crystal  space group  case  functional  remark  ionization potential [eV]
Fr2Se  Fm-3m  (110) face, film 14.9 angstroms in thickness  GAM  -  2.93
Ba2SeTe  R-3m  (11-20) surface, 4.8 Å film  PBEsol+D3  -  4.19
Ruddlesden-Popper Rb3Cd2Cl7  -  (001) face, film 13.1 angstroms in thickness  r2SCAN  -  6.32
CaO2  -  (001)-oriented film, around 14 angstroms thick, outermost calcium swapped out for strontium  PBEsol  -  2.86
ZrP2O7  Pnnm  (001) surface, 5.4 Å film  r2SCAN  -  8.91
PbSe2  Pa-3  (110) surface, 10.1 Å film  HSE12  -  4.80
AgBi2O3F  P2_1/m  (010) face, film 8.9 angstroms in thickness  r2SCAN+D4  -  5.04
Ba2ThCu2Se5  C2/m  (010) surface, 8.4 Å film  r2SCAN  -  4.18
ordered Cd0.8Zn0.2S0.2Te0.8  R3m  (11-20) face, film 6.6 angstroms in thickness  r2SCAN  -  5.60
ordered In0.25Al0.75P0.5Sb0.5  P3m1  (11-20) face, film 6.3 angstroms in thickness  HISS+SOC  -  5.74
IrAsTe  P2_1/c  (001) face, film 12.4 angstroms in thickness  r2SCAN  -  4.91
HfSnO4  P2/c  (010) face, film 11.5 angstroms in thickness  mTASK  -  7.15
KZnP  -  (11-20)-oriented film, around 8 angstroms thick, outermost potassium swapped out for sodium  LDA  -  4.87
SnPt3S2Se6  -  freestanding sheet  r2SCAN  doubtful  5.91
AcFBrI  -  Cl substituting for F in a sheet, 1 in 9  r2SCAN  -  7.15
YTaN2O  Pnma  (110) face, film 9.2 angstroms in thickness  TM  -  5.39